β-phase Si₃N₄ (0001) surface with areal densities of 6.0 NH₂/nm² and 6.0 NH/nm², gain peak (mostly the wag of CH2 bonded to two C) in the infrared difference spectrum (after less before, reacting groups only, field normal to the surface, 20 cm-1 line width) of the step N-H* + Ru(EtCp)(dmpd) → N-Ru(EtCp)* + Hdmpd (dmpd = 2,4-dimethylpentadienyl), computational cell 1.5 nm² in area
functional: r2SCAN+rVV10
remark: such values missed their lab check in r2SCAN+rVV10; the product may have lower forms
harmonic normal-mode frequency: 1333 1/cm

hydroxylated α-phase Al₂O₃(0001) at 15.3 bridging OH per nm², reaction O-H* + (O)2SiH2* → (O)3SiH* + H2 (later ligand exchange; following O-H* + SiH2Cl2 → O-SiH2Cl* + HCl and then O-H* + O-SiH2Cl* → (O)2SiH2* + HCl; the grafted Si is bonded to two O of the surface), simulation box cross-sectional area: 1.37 nm2
functional: r2SCAN+rVV10
length of the newly formed Si–O bond in the product: 1.64 Å